Computed values

crystal; space group; system; theory; remark; result
Ge4STeSe2; Pm; Al substituting for Ge (site 2 of 4), 1 in 16; rVV10; doubtful; "net spin moment of the cell 0.101 μB; largest spin moment on one atom 0.010 μB"
GeSi3O8; Cmmm; B_Si defect (site 2 of 2), on 1 of 6 sublattice sites; rSCAN; doubtful: it includes the strain energy of another functional's geometry; substitution energy 6.0 eV
Ti2HfCN2; Imm2; (010) surface, 4.3 Å film; LDA; -; work function 3.1 eV
InGa3Al2N6; P3m1; Va_Ga^{×} defect (site 2 of 3), 36-atom supercell, referenced to the pure elements; r²SCAN; doubtful: it includes the strain energy of another functional's geometry; defect formation energy 7.1 eV
CoNiGeSi; P21; (100) slab, 9.0 Å thick; revPBE; -; work function 4.3 eV
Co2NiSi6; I4/mmm; (100) surface, 7.5 Å film; PBEsol; doubtful: the cell's symmetry or starting geometry may have kept it from a lower structure; surface energy 1.9 J/m2
Ti2NbN3; I4/mmm; (001) slab, 12.8 Å thick; PBEsol; -; "mean distance to the nearest neighbour 2.078 Å; distance between the film's outermost nuclei 10.85 Å; shortest distance between two atoms 2.008 Å"
NbTaO4; Cm; sheet, 2 layers; PBE+D3(BJ); -; work function 6.9 eV
NaAu; Pm-3m; -; SCAN; -; "density of states within about 0.4 eV of the Fermi level 0.154 states/eV per atom; energy of mixing from Au and Na in the Im-3m structure -344.8 meV/atom"
NaCuAs; P63/mmc; Va_As^{×} defect, 24-atom supercell, referenced to the pure elements; r²SCAN; doubtful: it includes the strain energy of another functional's geometry; defect formation energy 1.7 eV
Li2NbBiO6; R-3; (11-20) slab, 7.8 Å thick; vdW-DF-cx; doubtful: it includes the strain energy of another functional's geometry; surface energy 1.2 J/m2
NbV3O10; Pm; -; PBEsol; -; mean electron mass 1.17 m_e
WMo3N4; P-3m1; Ti_W defect, on 1 of 4 sublattice sites; PBEsol; -; substitution energy -3.2 eV
Mg2PCl; P-6m2; (11-20) slab, 6.7 Å thick; LDA; doubtful: it includes the strain energy of another functional's geometry; surface energy 0.5 J/m2
lanthanum yttrium oxide (LaYO3); P3m1; (11-20) slab, 7.6 Å thick; PBEsol; -; ionization energy 4.2 eV
Al8As7Sb; C2; -; r²SCANh; -; "calculated widest gap near the Fermi level 2.074 eV; calculated gap between filled and empty levels 2.074 eV"